Simulation summary

At the SCAN+rVV10 level, RbCuMnTe2 in I-4m2, no. 119 shows an average volume per atom of 28.3 Å³/atom.

According to HSE, Zr3TiS8 in P-43m, no. 215 has a crystal density of 4.022 g/cc, an average nearest-neighbour interatomic distance of 2.462 Å, a unit cell dimension a of 6.203 Å and a mean distance between the S site and its first-shell neighbors of 2.502 Å.